Calculations on the band of the Si-H stretch of SiH bonded to two Ge and Si (mixed with the Si-H stretch of SiH bonded to Ge and two Si; 2 modes per cell) on H-terminated Si₀.₅Ge₀.₅(100)-(2×1) (one H per dimer atom) (1.2 nm² cell) with PBEsol (remark: not checked against measurements; one random arrangement of the alloy; rough, from few k-points) yield an infrared intensity (per cell, summed over both in-plane directions) of 41 km/mol.
With PBEsol, we obtain for the band of the bend of OH bonded to three Zn (the higher in wavenumber of 2 such; 2 modes per cell) at the reacting site before the step O-H* + SiMe3(NMe2) → O-SiMe3* + HNMe2 on hydroxylated wurtzite ZnO(0001) surface at a bridging OH coverage of 5.6 nm⁻² (1.1 nm² cell) (remark: not checked against measurements; the slab has an unscreened polarization field) an infrared intensity (per cell, field normal to the surface) of 1.7 km/mol.
Calculations on the band of the bend of OH bonded to Si (mixed with the motion of the slab's own bonds; Si-O stretch of OH bonded to Si; 2 modes per cell) at the reacting site before the step O-H* + RuCp2 → O-Ru(C5H5)* + CpH on hydroxylated α-cristobalite SiO₂(101) (single silanols, 4.9 OH/nm²) (1.6 nm² cell) with PBEsol (remark: not checked against measurements) yield an infrared intensity (per cell, field normal to the surface) of 11 km/mol.
With rev-vdW-DF2, we obtain for the band of the C-H stretch of CH3 bonded to N (mixed with the antisymmetric C-H stretch of CH3 bonded to N; the 2nd highest in wavenumber of 3 such; one mode per cell) at the reacting site after the step N-H* + Hf(NMe2)4 → N-Hf(NMe2)3* + HNMe2 on AlN(101̄0) with NH₂ and H coadsorbed one per site on all first-layer Al and N atoms respectively (0.9 nm² cell) (remark: not checked against measurements; the product may have lower forms) an infrared intensity (per cell, field normal to the surface) of 76 km/mol.
Calculations on the band of the bend of SiH bonded to two Cl and Si (the higher in wavenumber of 2 such; one mode per cell) at the reacting site after the step SiHCl3(g) → SiHCl2* + Cl* (at two bonded surface atoms (bare Si and bare Si)) on H/Si(110) (H-capped everywhere but the reacting site) (1.3 nm² cell) with PBEsol (remark: not checked against measurements; the product may have lower forms) yield an infrared intensity (per cell, field normal to the surface) of 1.2 km/mol.
With PBEsol, we obtain for the band of the skeletal bend at Hf bonded to three N and O (mixed with the torsion of CH3 bonded to N; skeletal bend at N bonded to two C and Hf; one mode per cell) at the reacting site after the step O-H* + Hf(NMe2)4 → O-Hf(NMe2)3* + HNMe2 on OH/H-terminated Ge(100)-(2×1) (one of each per dimer, all OH on the same side of the dimer row) (1.3 nm² cell) (remark: not checked against measurements; the product may have lower forms; rough, from few k-points) an infrared intensity (per cell, summed over both in-plane directions) of 48 km/mol.
Calculations on the band of the bend of OH bonded to Hf (one mode per cell) at the reacting site before the step O-H* + HfCl4 → O-HfCl3* + HCl on hydroxyl-terminated monoclinic HfO₂(1̄11) with 2.3 terminal and 2.3 bridged OH per nm² (1.3 nm² cell) with PBEsol (remark: not checked against measurements; rough, from few k-points) yield an infrared intensity (per cell, summed over both in-plane directions) of 150 km/mol.
Calculations on the band of the antisymmetric deformation of CH3 bonded to C (mixed with the antisymmetric deformation of CH3 bonded to N; scissor of CH2 bonded to C and N; 7 modes per cell) at the reacting site after the step N-H* + Hf(NEtMe)4 → N-Hf(NEtMe)3* + HNEtMe on β-Si3N4(0001) with 6.0 NH2 and 6.0 NH per nm² (1.5 nm² cell) with PBEsol (remark: not checked against measurements; the product may have lower forms) yield an infrared intensity (per cell, field normal to the surface) of 24 km/mol.
With PBEsol, we obtain for the band of the skeletal bend at La bonded to five F and three O (mixed with the antisymmetric La-O stretch of O bonded to three La; the higher in wavenumber of 2 such; one mode per cell) on fluorinated hexagonal La2O3(0001), with 15.0 F per nm² (1.2 nm² cell) (remark: not checked against measurements; one of several forms of this termination; rough, from few k-points) an infrared intensity (per cell, summed over both in-plane directions) of 55 km/mol.
With PBEsol, we obtain for the band of the O-H stretch of OH bonded to two Al (the lower in wavenumber of 2 such; one mode per cell) at the reacting site before the step O-H* + SiH2Cl2 → O-SiH2Cl* + HCl on hydroxyl-covered (0001) face of alpha-Al₂O₃ with 15.3 bridged OH groups/nm² (1.4 nm² cell) (remark: not checked against measurements) an infrared intensity (per cell, field normal to the surface) of 6.9 km/mol.
With PBEsol, we obtain for the band of the Hf-Cl stretch of Cl bonded to Hf and Ru (2 modes per cell) at the reacting site after the step HfCl4 → HfCl3* + Cl* on Ru(0001) (clean) (1.0 nm² cell) (remark: not checked against measurements; the product may have lower forms) an infrared intensity (per cell, field normal to the surface) of 1.2 km/mol.
With PBEsol, we obtain for the band of the symmetric Mo-O stretch of O bonded to Mo (one mode per cell) at the reacting site after the step O-H* + MoO2Cl2 → O-MoO2Cl* + HCl on hydroxylated MgO(111), with 13.1 bridging OH per nm² (0.9 nm² cell) (remark: not checked against measurements; the product may have lower forms) an infrared intensity (per cell, field normal to the surface) of 19 km/mol.
Calculations on the band of the N-H stretch of hydrogen-bonded NH3 bonded to Ga (the 2nd highest in wavenumber of 3 such; 3 modes per cell) on GaN(0001) covered by 3/4 ML NH₂ + 1/4 ML NH₃ at Ga atop sites (1.0 nm² cell) with rev-vdW-DF2 (remark: not checked against measurements; the slab has an unscreened polarization field) yield an infrared intensity (per cell, field normal to the surface) of 0.4 km/mol.